According to DLPNO-CCSD(T)/CBS//B3LYP-D4 plus ωB97M-V/SMD solvation, the aqueous cleavage of the Si-C bond of Si(OH)2F-CH3 (a cluster model of a low-k organosilicate) by F⁻ with NH4⁺ (3 further explicit waters, etchant at 1 mol/L, its parts already together, associative path) (remark: this method missed its lab check; the change with temperature is unreliable) has a base-10 logarithm of the per-bond Eyring rate in s⁻¹ at 80 °C and a pre-associated etchant concentration of 1 mol L⁻¹ of -14.4.
According to ωB97M-V/C-PCM//B3LYP-D4, the splitting of Si(CH3)2(NH2)-NHSiH3 (model cluster for SiCN) at its Si–N bond by the HF2⁻ anion together with the NH4⁺ cation in aqueous medium (associative route in 1 M pre-associated etchant with 3 extra explicit solvent waters) (remark: this method missed its lab check; the change with temperature is unreliable; probably overstates the barrier, as another protonated group would leave first; ωB97M-V's Si-N barriers are far below those from measured etch rates) has a base-10 logarithm of the per-bond Eyring rate in s⁻¹ at 80 °C and a pre-associated etchant concentration of 1 mol L⁻¹ of 5.2.
According to ωB97M-V/C-PCM//B3LYP-D4, In-N bond breaking by OH⁻(aq) in InN modeled as an In(OH)2(H2O)-NHIn(OH)2(H2O) cluster (1 M etchant, +3 explicit H2O, hydrolytic cleavage) (remark: this method missed its lab check; the change with temperature is unreliable; the metal has fewer neighbors than in many solids, so may react far more easily than its film; the metal may hold too few waters; ωB97M-V's barriers on metals are below measured ones; forms with a further bridge, which can be much lower, were left out) has a base-10 logarithm of the per-bond Eyring rate in s⁻¹ at 80 °C and an etchant concentration of 1 mol L⁻¹ of 4.3.
At the LC-ωPBE-D3(BJ)/SMD//B3LYP-D4 level, the F⁻-induced scission of the Ga–O bond of Ga(OH)2(H2O)-OSi(OH)3 (a model cluster for Ga silicate) in water (3 additional explicit H₂O, etchant at 1 mol L⁻¹, path starting with binding of the new group at the metal center) (remark: this method missed its lab check; the metal has fewer neighbors than in many solids, so may react far more easily than its film; the metal may hold too few waters; ωB97M-V's barriers on metals are below measured ones; forms with a further bridge, which can be much lower, were left out) shows a base-10 logarithm of the per-bond Eyring rate in s⁻¹ at 25 °C and an etchant concentration of 1 mol L⁻¹ of 3.7.